Computed values

Task: estimate the DFT-r2SCAN result for Fe$_{2}$IrB (space group I-4, #82).
Answer: total magnetic moment per atom 1.50 μ_B/atom

Task: estimate the DFT-r2SCAN result for Ca$_{2}$Cu$_{9}$Zn$_{8}$ (space group R-3m, #166).
Answer: total magnetic moment per atom 0.00 μ_B/atom

Q: What does r2SCAN+rVV10 give for Au$_{3}$Sn$_{5}$P$_{6}$ (space group I-43m, #217)?
A: The total magnetic moment per atom is 0.00 μ_B/atom.

Q: What does DFT-r2SCAN give for Zn$_{7}$O$_{6}$S (space group P2$_{1}$, #4)?
A: The total magnetic moment per atom is 0.00 μ_B/atom.

Task: estimate the HSEsol result for ZrI2 (space group P63/mmc).
Answer: total magnetic moment per atom 0.00 μ_B/atom

Q: What does r2SCAN+U give for CuSiBO$_{4}$ (space group I-4, #82)?
A: The total magnetic moment per atom is 0.00 μ_B/atom.

Q: What does DFT-r2SCAN give for LaInSb$_{2}$ (space group Pnma, #62)?
A: The total magnetic moment per atom is 0.00 μ_B/atom.

Task: estimate the DFT-HSE06 result for AlTa$_{8}$IO$_{25}$ (space group I-4, #82).
Answer: total magnetic moment per atom 0.00 μ_B/atom

Q: What does r2SCAN+rVV10 give for Ag$_{2}$CdP$_{8}$ (space group P2$_{1}$/c, #14)?
A: The total magnetic moment per atom is 0.00 μ_B/atom.

Task: estimate the r2SCAN+rVV10 result for Ca3GeTe4 (space group R3m).
Answer: total magnetic moment per atom 0.00 μ_B/atom

Q: What does DFT-r2SCAN give for ScTi$_{2}$VN$_{2}$ (space group Amm2, #38)?
A: The total magnetic moment per atom is 0.00 μ_B/atom.

Task: estimate the DFT-r2SCAN result for Ti$_{3}$NbN$_{4}$ (space group P-3m1, #164).
Answer: total magnetic moment per atom 0.00 μ_B/atom

Q: What does DFT-r2SCAN give for Al$_{2}$Si (space group Immm, #71)?
A: The total magnetic moment per atom is 0.00 μ_B/atom.

Task: estimate the DFT-PBEsol result for YBiCl$_{6}$ (space group R3, #146).
Answer: total magnetic moment per atom 0.00 μ_B/atom

Task: estimate the DFT-r2SCAN result for Hf$_{2}$Zr$_{2}$Os$_{2}$PdPtSb$_{4}$ (space group Pmm2, #25).
Answer: total magnetic moment per atom 0.00 μ_B/atom

Q: What does DFT-r2SCAN give for CaAl$_{3}$SiCON$_{3}$ (space group R3m, #160)?
A: The total magnetic moment per atom is 0.00 μ_B/atom.